First-principles data

Within PBE+D3(BJ), NbPtSe2Te2 (P2/m) is found to have a shortest center-to-vertex distance in the Te coordination polyhedron of 2.695 Å and a longest Te–neighbour distance in the first coordination sphere of 2.773 Å. Ge5STe4 (Cm) was studied in DFT-r2SCAN, where its shortest center-to-vertex distance in the Te coordination polyhedron equals 2.790 Å and its longest Te–neighbour distance in the first coordination sphere equals 3.349 Å.